First-principles data

molybdenum in Im$\bar{3}$m, pair of H atoms occupying interstitial sites, supercell, N$_{sites}$ = 108; PBEsol on rescaled r2SCAN geometries (remark: not checked against measurements); binding energy (most stable structure identified, positive for attraction and negative for repulsion) 0.034 eV
Ru in P63/mmc, F-S pair (F off-centre on a vacant Ru site and S on Ru's site), 96-site supercell, 2.59 Å apart, on lattice sites 2.71 Å apart, sharing no host neighbours, F beside 3 Ru; PBEsol on rescaled r2SCAN geometries (remark: the same calculation in r2SCAN missed its lab check on indium's pairs in Cu and Ag; may include binding to the vacancy beside F; the interaction reaches far, so further shells and periodic images may matter); binding energy (positive for attraction) 1.028 eV
nickel monosilicide in Pnma, Pt-N complex (substitutional Pt and off-center substitutional N on two Ni sites), MnP prototype, 96-site cell, d$_{pair}$ = 3.44 Å, d$_{sites}$ = 2.65 Å, no host atom neighboring both defects, N adjacent to 3 Si + 1 Ni; r2SCAN (remark: not checked against measurements; may include binding to the vacancy beside N); binding energy (positive for attraction) 0.357 eV